Calculated properties

compound & case & functional & remark & Hf 4f7/2 core-level binding energy (CLBE, from the surface's pre-adsorption vacuum level, aligned to one measured peak) [eV] \\
\hline
clean m-HfO$_{2}$(001) & surface Hf atom (bonded to 4 O, and to 2 F of the adsorbate; 0.8 Å below the adsorbate-free surface's top heavy atom) beside reacted BF3 (split into BF2 (on Hf and O) and F (on Hf)), surface coverage 0.95 nm⁻² & PBEsol ΔSCF on r2SCAN+rVV10 geometries & its lab check passed, but had no case like this; the surface is metastable, as it has a lower form; its calibration, in a metal, may not carry over; other products may be lower; less sure for a transition metal in a compound & 22.04 \\